Calculated properties

Within r²SCAN, the (001) surface of perovskite CuSeO3 (space group Pnma) (ending in O over 2 O) is found to have a moment within spheres of topmost atoms (Cu) of 0.65 μB. Within r²SCAN, the (100) facet of orthorhombic CrThS3 (space group Pnma) (outermost layer 2 S, subsurface Th and S) is found to have a moment within spheres of topmost atoms (Cr) of 3.21 μB. The (001) facet of monoclinic K3FeO3 (space group C2/m) (outermost layer a half-occupied layer of K, subsurface K) was studied in r2SCAN+U (remark: The ionisation energy lies outside the usual range, so it may be wrong), where its moment within spheres of topmost atoms (Fe) equals 3.65 μB. Within r²SCAN, the (111) surface of B2 ZrCo (space group Pm-3m) (ending in half a plane of Zr over Co) is found to have a moment within spheres of topmost atoms (Co) of 1.12 μB. Within r2SCAN+rVV10, the (001) facet of triclinic UTe4Br5 (space group P-1) (outermost layer Br, subsurface Br and Br) is found to have a moment within spheres of topmost atoms (U) of 1.94 μB. Within r²SCAN, the (111) facet of cubic GdBe13 (space group Fm-3c) (outermost layer a half-occupied layer of Be, subsurface a half-occupied layer of Be, a half-occupied layer of Be and 3 Be) is found to have a moment within spheres of topmost atoms (Gd) of 7.14 μB. Within r²SCAN, the (001) surface of FeB (space group Cmcm) (ending in FeB over FeB) is found to have a moment within spheres of topmost atoms (Fe) of 2.07 μB. The (100) facet of cubic Fe5Al8 (space group I-43m) (outermost layer a half-occupied layer of Fe, subsurface 2 Al) was studied in r²SCAN, where its moment within spheres of topmost atoms (Fe) equals 2.71 μB. Within r2SCAN+U, the (001) facet of orthorhombic Ba2CrO4 (space group Pnma) (outermost layer Ba, subsurface 2 O) is found to have a moment within spheres of topmost atoms (Cr) of 1.47 μB. Within r2SCAN+U, the (100) facet of triclinic FeSnF4 (space group P-1) (outermost layer a half-occupied layer of Fe, subsurface F) is found to have a moment within spheres of topmost atoms (Fe) of 3.33 μB. Within r²SCAN, the (210) surface of FeCoP (space group Pnma) (ending in P over Fe) is found to have a moment within spheres of topmost atoms (Fe) of 2.80 μB. Within r²SCAN, the (100) facet of tetragonal Sc4In3Al (space group P4/mmm) (outermost layer a half-occupied layer of Sc, subsurface In3Al) is found to have a moment within spheres of topmost atoms (Sc) of 0.48 μB. The (010) facet of triclinic Co3Al2Si3 (space group P-1) (outermost layer Si, subsurface Al) was studied in r²SCAN, where its moment within spheres of topmost atoms (Co) equals 0.02 μB. The (110) facet of cubic UCu4Ag (space group F-43m) (outermost layer a half-occupied layer of Cu, subsurface UCu2Ag) was studied in r²SCAN, where its moment within spheres of topmost atoms (U) equals 2.58 μB. Within r²SCAN, the (10-1) facet of triclinic PdScF6 (space group P-1) (outermost layer F, subsurface 2 F) is found to have a moment within spheres of topmost atoms (Pd) of 0.57 μB. The (01-1) facet of triclinic FeNbF6 (space group P-1) (outermost layer F, subsurface 2 F) was studied in r2SCAN+U, where its moment within spheres of topmost atoms (Nb) equals 0.42 μB and its moment within spheres of topmost atoms (Fe) equals 3.40 μB. Within r²SCAN, the (010) facet of orthorhombic Ho2FeC4 (space group Ibam) (outermost layer Ho, subsurface C) (remark: 4f moments left out) is found to have a moment within spheres of topmost atoms (Fe) of 0.61 μB. The (10-12) facet of 1T-VS2 (space group P-3m1) (outermost layer S, subsurface V) was studied in r2SCAN+rVV10, where its moment within spheres of topmost atoms (V) equals 0.63 μB. The (110) facet of monoclinic CrF4 (space group C2/c) (outermost layer F, subsurface F, F, F, F and F) was studied in r2SCAN+U+rVV10, where its moment within spheres of topmost atoms (Cr) equals 1.55 μB. The (010) facet of triclinic AuSnF6 (space group P-1) (outermost layer F, subsurface F and F) was studied in r2SCAN+rVV10, where its moment within spheres of topmost atoms (Au) equals 0.61 μB. Within r²SCAN, the (100) facet of tetragonal Fe5Ga2Si (space group I4/mmm) (outermost layer Fe5Ga2Si, subsurface Fe5Ga2Si) is found to have a moment within spheres of topmost atoms (Fe) of 2.83 μB. The (01-12) surface of Ba2La2NiTe2O12 (space group R-3) (ending in LaO over O) was studied in r2SCAN+U, where its moment within spheres of topmost atoms (Ni) equals 1.64 μB. The (001) facet of tetragonal Eu4As2O (space group I4/mmm) (outermost layer Eu, subsurface As) was studied in r2SCAN+rVV10, where its moment within spheres of topmost atoms (Eu) equals 6.75 μB. The (001) facet of orthorhombic FeIr2 (space group Cmcm) (outermost layer FeIr2, subsurface FeIr2) was studied in r²SCAN, where its moment within spheres of topmost atoms (Fe) equals 3.28 μB.